DFT results

PBEsol run on Sc₆Se₃Te₂S₄, two-dimensional crystal (remark: doubtful: the cell and its end members may not have kept one structure) finished: mixing energy relative to isostructural Sc₂SeTe₂ and Sc₂SeS₂ sheets = 30.93 meV atom⁻¹